Computed values

O-covered Mo(110) (0.50 ML, threefold sites, 2×1), surface Mo atom (bonded to O and 10 Mo, and to N of the adsorbate; 1.1 Å below the adsorbate-free surface's top heavy atom; one of 2 alike) beside intact adsorbed NH2, coverage 0.89 per nm² | PBEsol ΔSCF on r2SCAN+rVV10 geometries | Mo 3d5/2 core-level binding energy (CLBE, Fermi-level reference, aligned to one measured peak): 228.09 eV | ΔEB(Mo 3d5/2) relative to the substrate line: 0.19 eV
amorphous Al2O3 between Mo(110) electrodes with 6.2 more O per nm², Mo atom (bonded to 1 H at 1.89 Å, 1 O at 2.14 Å and 6 Mo at 2.61 to 3.21 Å; bonded to the added H; in the electrode's outer plane) at interstitial H (1.1 Å outside the electrode's outer plane) in a stack | r2SCAN ΔSCF (remark: atoms' shifts narrowly missed their lab check; one small model of the interface; the stack has a lower, rebuilt form) | Mo 3d5/2 core-electron binding energy (CEBE) from the Fermi level, with one-line calibration to experiment: 228.19 eV | Mo 3d XPS chemical shift from the mean line of the electrode interior in the defect-free stack: 0.12 eV